Simulation summary

r2SCAN+SOC predicts that a Zn-for-Al substitution in intermetallic ZrAgAl (space group #194) (1 out of 12) has a density of states within about 0.4 eV of the Fermi level of 0.682 states/eV per atom.